## amorphous TiO2 with 4.1×10¹⁴ OH/cm², reaction SiMe3(NMe2) → SiMe3* + NMe2* (SiMe3(NMe2) = (dimethylamino)trimethylsilane), 1.46 nm² supercell, gas pressure 10 Pa
transition-state theory on optB88-vdW//r2SCAN+rVV10 results
remark: r2SCAN+rVV10 missed its lab check on sticking probabilities; one patch of a glass that a learned potential made; the product can fall back, so it assumes a further step that takes 1 s; with estimated vibrations
log₁₀ of the net reaction rate per surface site (s⁻¹) at 150 °C, side reactions ignored: -0.4
log₁₀ of the net reaction rate per surface site (s⁻¹) at 250 °C, side reactions ignored: -2.5
log₁₀ of the net reaction rate per surface site (s⁻¹) at 350 °C, side reactions ignored: -4.4
log₁₀ of the net reaction rate per surface site (s⁻¹) at 450 °C, side reactions ignored: -5.8

## AlN [P63mc], ordered alloy with C on 1 of 8 Al sites, wurtzite structure, neutral Al7CN8 cell of symmetry P3m1, in tension along [0001], other stresses relaxed
r2SCAN meta-GGA results
remark: run without spin, though a magnetic state lies lower at the highest stress
deformation energy ΔE at 1% strain in tension: 0.9 meV atom⁻¹
deformation energy ΔE at 2.5% strain in tension: 5.9 meV atom⁻¹
deformation energy ΔE at 5% strain in tension: 23.9 meV atom⁻¹
deformation energy ΔE at 6.2% strain in tension: 37.3 meV atom⁻¹
deformation energy ΔE at 7.5% strain in tension: 53.4 meV atom⁻¹
deformation energy ΔE at 8.1% strain in tension: 62.2 meV atom⁻¹

## atomic N adsorbed on hydroxylated wurtzite ZnO(10-10), with 3.0 terminal OH, 3.0 bridging OH and 3.0 H2O per nm², coverage of 0.75 nm⁻²
r2SCAN+rVV10 results
remark: at best metastable, as a reacted form is lower in r2SCAN+rVV10; a bond of the surface opens
minimum N-Zn distance between adsorbate N and surface Zn: 1.95 angstrom
minimum N-O distance between adsorbate N and surface O: 1.42 angstrom
shortest hydrogen bond donated by surface O-H groups, H···N distance: 1.60 angstrom

## gaseous Sc(C5HMe4)2(allyl) (C5HMe4 has SMILES Cc1c(C)c(C)[cH-]c1C), from the crystal with space group P21/c, 4 formula units per primitive cell
rev-vdW-DF2 results
total dipole moment: 0.95 D
mean r(Sc–C): 2.498 angstrom

## amorphous Ga-Zn mixed oxide with a molar Ga-to-Zn ratio of 5:1, Ga atom (neighbours O at 1.88, 1.91, 1.96 and 2.04 Å; H at 1.71 Å; nearest metal Ga at 2.89 Å; 1.71 Å from the defect) at an O vacancy holding one H (charge 0; as H on metal; the missing O was bonded to 3 Ga; nearest metals Ga at 1.7 Å, Ga at 1.9 Å, Ga at 2.1 Å, Ga at 3.4 Å and Ga at 3.5 Å)
HSE06 on r2SCAN geometries results
remark: a learned potential made the glass; it may ionize in a larger cell; this form is never the stable one in HSE06
s-projected atomic spin population (PAW sphere): 0.039 electrons
l = 1 projected spin population in the atom's PAW augmentation sphere: 0.049 electrons
d-projected spin population within the atomic PAW sphere: 0.011 electrons

## palladium [Fm-3m, No. 225], coherent twin boundary with (111) as the twin plane, 3% out-of-plane tensile strain, with work against the resulting constant stress counted in the energy
PBEsol on r2SCAN geometries results
remark: not checked against measurements
fault energy per unit area: 64.1 mJ/m²

## surface species SiH2N(C(CH3)(NCH3))(CH3) on Si-terminated NiSi2(111)
rev-vdW-DF2 results
Bader charge on the adsorbate (net): -0.29 e
Δφ on adsorption at 1.15 nm² per adsorbate: -1.43 eV
highest harmonic wavenumber of the adsorbate: 3081 1/cm

## gas-phase electron–SiHI2 collision process yielding the SiHI⁺ fragment ion, a neutral I atom and 2 free electrons
PBE0-D3(BJ)//ωB97X-D3(BJ) results
remark: not checked against measurements
thermochemical onset at 0 K: 10.78 eV

## Zr-substituted wurtzite AlN (cation-site fraction 6.25%) with compensating cation vacancies (cation-site fraction 2.08%), (0001) film, +1% epitaxial strain, one Al44Zr3N48 SQS supercell
DFT-LDA results
remark: not checked against measurements
κ_⊥ (static, perpendicular to c, fixed strain): 8.84
static dielectric tensor component ε_33 at fixed strain: 12.48

## [Ru(C4H5O6)(H2O)4]2+ cation in aqueous media, octahedral, doublet, ligand bound by 1 alcohol O and 1 carboxyl O, protonated at alcohol O and carboxyl O ×2; ligand, in any protonation state: L-tartrate
ωB97M-V/SMD//B3LYP-D4 with no outer waters results
Wiberg bond order from Ru to the ligand's alcohol O: 0.73
Ru–ligand Wiberg bond order (carboxyl O donor): 0.34
WBI_min(Ru–OH2): 0.29
highest Wiberg bond index (WBI) between Ru and a coordinated water molecule: 0.39

## HCOOH/Ru(10-15)
detailed balance with unit sticking on RPBE//rev-vdW-DF2 results
remark: the same calculation in rev-vdW-DF2 missed its lab check on binding energies; some starts fell apart, so it may be short-lived
log10 of the rate constant for desorption in s⁻¹ at 200 °C: 12.0
log10 of the rate constant for desorption in s⁻¹ at 300 °C: 12.9
log10 of the rate constant for desorption in s⁻¹ at 400 °C: 13.4

## gaseous B(NH2)⁺, doublet, cation of: amidoboron
ωB97X-D3(BJ) results
mode 1 harmonic frequency (6 modes sorted low to high): 672 1/cm
mode 2 harmonic frequency (6 modes sorted low to high): 719 1/cm
mode 3 harmonic frequency (6 modes sorted low to high): 1468 1/cm
mode 4 harmonic frequency (6 modes sorted low to high): 1628 1/cm
mode 5 harmonic frequency (6 modes sorted low to high): 3466 1/cm
mode 6 harmonic frequency (6 modes sorted low to high): 3539 1/cm

## second transition state in the aqueous cleavage of the Si-O bond of Si(CH2Cl)(OH)2-OSiH3 (a cluster model of a low-k film or a silane's monolayer) by water (helped by H3PO4), 3 further explicit waters, etchant at 1 mol/L, associative path; at this point: Si-O breaks and H transfer
B3LYP-D4/C-PCM results
Si–O distance to the leaving group: 1.926 angstrom
magnitude of the imaginary frequency ν‡: 531 1/cm

## ordered Hf0.5Zr0.5O2 [Pc, No. 7], O interstitial complexed with an O interstitial, polar orthorhombic phase, Hf and Zr in alternate (001) planes, charge -1, spin 1/2, about C1 symmetry, nucleus: O with 1 O at 1.43 Å, 1 Hf at 2.09 Å and 2 Zr at 2.14 to 2.82 Å, part of the defect, 2.75 Å from the atom with the most spin
PBEsol on HSE06 geometries results
remark: this charge is never the stable one
isotropic hyperfine interaction with the oxygen-17 nucleus: 0.26 MHz
anisotropic part b of the ¹⁷O hyperfine interaction (A∥ = a_iso + 2b): -0.42 MHz
¹⁷O quadrupolar coupling constant C_Q: -17.5 MHz
integrated spin magnetization in the atom's Voronoi volume: 0.000 electrons

## osmium digermanide [C2/m, No. 12], r2SCAN-relaxed structure, b < c < a
r2SCAN with spin–orbit coupling + Boltzmann transport with a constant mean free path results
remark: not checked against measurements; its Fermi surface is small, so slight doping could change this greatly; it has a gap, or nearly one, in some functional, so may be no metal
Δρ_⊥/ρ_0 (orbital, averaged over three axes, Bλ = 100 T·nm): 3.0 %
Δρ_⊥/ρ_0 (orbital, averaged over three axes, Bλ = 1000 T·nm): 140 %
three-axis-averaged longitudinal orbital magnetoresistance at Bλ = 100 T·nm: 0.68 %
three-axis-averaged longitudinal orbital magnetoresistance at Bλ = 1000 T·nm: 13 %

## wurtzite gallium nitride [P63mc, No. 186], Au at the Ga position, q = +1, S = 3/2, n_def = 1×10²⁰ cm⁻³, without phonon–carrier scattering, orientational average
HSE06 (partly with r2SCAN force constants) + T-matrix and Boltzmann transport results
remark: the same calculation in r2SCAN missed its lab check on dopants that give free carriers; the defect's scattering is probably a little low; leaves out scattering by the defect's spin or reorientation; from a small supercell, whose images affect the defect strongly
decrease in the lattice contribution to the thermal conductivity at 300 K: 63 %
added lattice thermal resistivity Δ(1/κ_L) at 300 K: 7.1 m K/kW

## (Zn, Ti)-codoped w-AlN with Zn on 4.17% and Ti on 4.17% of cation sites, unstressed single-domain crystal, disorder represented by a single Al44Zn2Ti2N48 quasirandom cell
GGA-PBEsol results
remark: not checked against measurements
piezoelectric modulus e33: 1.62 C m⁻²
piezoelectric modulus e31: -0.61 C m⁻²
piezoelectric modulus e15: -0.31 C m⁻²
e31,f: -1.16 C m⁻²

## gaseous SiCl, name: chlorosilylidyne radical
B2GP-PLYP-D3(BJ)//ωB97X-D3(BJ) results
remark: not checked against measurements
vertical ionisation energy (VIE): 7.39 eV
vertical electron affinity (VEA): 0.99 eV
anion vertical detachment energy: 1.31 eV

## C2H2 adsorption on Si(100)-2×1 with a single H on each atom of every dimer, coverage 0.85 per nm², reacted: 2 of its C on 1 Si, inserted into a surface bond, and in the surface 1 Si-Si bond opened
ωB97M-V//r2SCAN+rVV10 results
remark: not checked against measurements; other products may be lower
reaction energy for chemisorption from the gas, with reaction at the surface (negative = exothermic): -2.08 eV

## gaseous B(vinyl)2, name: divinylboron
ωB97X-D3(BJ) results
ZPVE: 2.316 eV

## lutetium monosilicide [Cmcm, No. 63], paired Lu and Si vacancies
r2SCAN + transition-state theory with r2SCAN vibrations results
remark: this method missed its lab check on diffusion in compounds; a lower path may exist
log10(D_defect,a / cm² s⁻¹) at 300 °C: -17.6

## amorphous mixed oxide of indium, gallium and zinc in the atomic proportions 1:3:2, Ga atom (bonded to 4 O; 2.90 Å from the defect) at interstitial H (charge -1; as H on metal; nearest metals In at 1.8 Å, Zn at 2.0 Å, In at 2.8 Å, Ga at 2.9 Å and Zn at 3.2 Å)
r2SCAN meta-GGA results
remark: not checked against measurements; a learned potential made the glass; usually not the lowest form at this charge; without the cell's charged background, about 0.2 eV higher per unit of positive charge; with the core hole its sign may differ
ΔE_B(Ga 1s, initial state) with respect to the pristine-film Ga average: -0.10 eV
change in the atom's initial-state Ga 1s binding energy on introducing the defect: -0.01 eV

## dissociation of SiH3N(C(CH3)(NCH(CH3)2))(CH(CH3)2)* into SiH2N(C(CH3)(NCH(CH3)2))(CH(CH3)2)* and H* on the Si-terminated CoSi2(111) surface
harmonic transition-state theory on optB88-vdW//rev-vdW-DF2 results
remark: the same calculation in rev-vdW-DF2 missed its lab check on barriers
lg(k_fwd/s⁻¹) at 200 °C: 6.3
lg(k_fwd/s⁻¹) at 300 °C: 7.3
lg(k_fwd/s⁻¹) at 400 °C: 8.0
base-10 logarithm of the per-site reverse rate constant in s⁻¹ at 300 °C and unit coverages: -3.2
reactive sticking coefficient at 300 °C (log10): -2.8

## hydroxylated α-Al2O3(0001), with 15.3 bridging OH per nm², surface O atom (bonded to Al, and to Mo of the adsorbate; 0.5 Å above the adsorbate-free surface's top heavy atom) beside the adsorbed product of the step O-MoCl4* + H2O → O-MoCl3(OH)* + HCl (earlier: MoCl5 binds at O-H and loses Cl as HCl), coverage 0.73 per nm²
r2SCAN+rVV10 results
remark: the product may have lower forms
bond distance R(O–Al): 2.01 angstrom
O–Mo bond length to the adsorbate: 1.73 angstrom

## HfSiO4/Si(001), O atom (bonded to 2 Si at 1.64 to 1.65 Å with an angle of 141°; 4.1 Å from the defect's centre; 0.1 Å into the Si from the interface) at a Si dangling bond (backed by three Si) (charge 0; spin moment 1 μB; 0.7 Å into the Si from the interface) in a stack
PBEsol ΔSCF on HSE06 geometries results
remark: atoms' shifts narrowly missed their lab check; one small model of the interface; the mean of any spin-split line
defect-induced shift in the O 1s binding energy of the same atom: 0.01 eV

## amorphous mixed oxide of indium, gallium and zinc in the atomic proportions 1:1:2, H atom (neighbours Ga at 1.56 Å (which has 3 O), Zn at 2.06 Å (4 O); nearest O at 2.29 and 2.68 Å) at interstitial H (charge -1; as H on metal; nearest metals Ga at 1.6 Å, Zn at 2.1 Å, Ga at 2.6 Å, Zn at 2.7 Å and Ga at 3.1 Å)
r2SCAN meta-GGA results
remark: such values missed their lab check, which had only other elements; a learned potential made the glass; usually not the lowest form at this charge
²H NMR quadrupolar coupling parameter C_Q: 0.085 MHz
quadrupole asymmetry parameter η: 0.08

## ferroelectric o-phase (Pca21) HfO2 (001) layer between two grounded B-terminated TiB2 (0001) contacts, 8 cation layers, mismatch taken up by straining the AlB2-type TiB2, abrupt interfaces, no domain walls, P = 0 taken at cubic fluorite
r2SCAN+rVV10 results
remark: not checked against measurements
normal component of the zero-field polarization for the geometry of the film's central layers, measured from centrosymmetric cubic fluorite: 63.4 μC/cm2
electric displacement field at the center of the film: 64.7 μC/cm2
out-of-plane strain at the film center relative to bulk with the same in-plane lattice parameters: -0.6 %
mean bulk cation–anion polar displacement along the out-of-plane direction: 0.29 angstrom

## the reaction Al(CH3)2* → Al(CH3)* + CH3* on Al-terminated θ-CuAl2(001)
harmonic transition-state theory on r2SCAN+rVV10//rev-vdW-DF2 results
remark: the same calculation in rev-vdW-DF2 missed its lab check on barriers
lg(k_fwd/s⁻¹) at 200 °C: 11.3
lg(k_fwd/s⁻¹) at 300 °C: 11.6
lg(k_fwd/s⁻¹) at 400 °C: 11.8
base-10 logarithm of the per-site reverse rate constant in s⁻¹ at 300 °C and unit coverages: 9.4

## fragmentation of gaseous TiOBr2⁺ to TiOBr⁺ and a neutral Br atom
ωB97M-V//ωB97X-D3(BJ) results
remark: not checked against measurements
0 K dissociation energy: 1.46 eV

## amorphous InGaZnO4 cooled from the melt at 270 K/ps, O atom (bonded to 1 In, 1 Ga and 2 Zn at 1.95 to 2.37 Å), sample 4, generated by quenching, no defect introduced
r2SCAN meta-GGA results
remark: such values missed their lab check; a learned potential made the glass
oxygen-17 quadrupolar coupling C_Q: -2.68 MHz
quadrupole asymmetry parameter η: 0.86

## SiCl2CH3 adsorbed at the Ni-terminated (100) face of δ-Ni2Si, with axes b < a < c
rev-vdW-DF2 results
Bader charge on the adsorbate (net): -0.04 e
Δφ on adsorption at 1.05 nm² per adsorbate: -0.08 eV
highest harmonic wavenumber of the adsorbate: 3038 1/cm

## dissociation of adsorbed NH3 into adsorbed NH2 and H on Mo/N-terminated β-Mo2N(001)
harmonic transition-state theory on r2SCAN+rVV10//rev-vdW-DF2 results
remark: the same calculation in rev-vdW-DF2 missed its lab check on barriers; the program warned about an electronic state
lg(k_fwd/s⁻¹) at 200 °C: 2.3
lg(k_fwd/s⁻¹) at 300 °C: 4.1
lg(k_fwd/s⁻¹) at 400 °C: 5.3